DFT results

Formula	System	Theory	Remark	Static permittivity perpendicular to c (at fixed strain)	Static permittivity along c (at fixed strain)
wurtzite GaN with Zn on 16.7% of the cation sites and Zr on 16.7% of the cation sites	stress-free, one quasi-random Ga32Zn8Zr8N48 cell	DFT-HSE06	not checked against measurements	10.90	14.62